Computed values

CsTaAs2 [C2/c]
functional: r2SCAN+rVV10
B0: 16 GPa

K2TiO4 [C2/c]
functional: DFT (r2SCAN)
EST (hole): 1.42 eV
hole polaron level above the VBM: 2.92 eV

AuNi3N(011) slab [Cmcm], no spin
functional: DFT (r2SCAN)
E_vac − EF: 4.75 eV

Al2Hg2S5 [C2]
functional: DFT (r2SCAN)
mean atomic volume: 23.4 A^3/atom

Co3MnTa2 [P63/mmc]
functional: DFT (r2SCAN)
largest site-resolved magnetic moment: 2.66 μ_B
Js: 0.00 T
magnitude of the spin polarization at the Fermi level: 0.00 %
lowest energy among non-FM spin configurations, referenced to FM: -27.2 meV per magnetic atom

Rb2MgZn2Si2H10 [P-1], (01-1) surface
functional: DFT (r2SCAN)
γ_surf: 0.08 J/m²

gamma-P3N5
functional: DD-r2SCANH
offset of the lowest direct gap above the band gap computed with DD-r²SCANH: 0.68 eV

Cu5BaSi3(001) slab [Cmcm]
functional: DFT (r2SCAN)
E_vac − EF: 2.50 eV